1. SnGeS2Se2 (Pm, No. 6): PBE+D3(BJ) (remark: doubtful: the gap is so narrow that the bands may be inverted) m_h* (harmonic average over directions) 0.580 m₀
2. Hf2ZrS6 (C2/m, No. 12): PBE m_h* (harmonic average over directions) 0.663 m₀
3. SnPtS4 (C2/m, No. 12): LDA m_h* (harmonic average over directions) 0.544 m₀
4. Al4P3As (Amm2, No. 38): PBE+D3 m_h* (harmonic average over directions) 0.311 m₀
5. WMoSe2Te2 (Cm): LDA m_h* (harmonic average over directions) 1.450 m₀
6. Ge3Si3N8 (R-3m, No. 166): PBE+D3(BJ) m_h* (harmonic average over directions) 0.634 m₀
7. NaLi7F8 (Fm-3m, No. 225): PBEsol (remark: doubtful) m_h* (harmonic average over directions) 2.442 m₀
8. Ca3S2Se (P-6m2, No. 187): LDA m_h* (harmonic average over directions) 0.686 m₀
9. YAl2InN4 (Cmmm, No. 65): PBE (remark: doubtful) m_h* (harmonic average over directions) 0.598 m₀
10. Zr2SnPtS8 (C2/m, No. 12), 2D sheet, 1 layer: GLLB-SC m_h* (harmonic average over directions) 0.586 m₀
11. Na3Y3Se5S (Cm, No. 8): r2SCAN m_h* (harmonic average over directions) 0.508 m₀, ω_max(Γ) of the simulation cell 244.0 cm^-1, ΔE_mix vs. R-3m NaYS2 and R-3m NaYSe2 3.065 meV atom⁻¹
12. BiScSb2Se2Te4 (Pm, No. 6): WC m_h* (harmonic average over directions) 0.399 m₀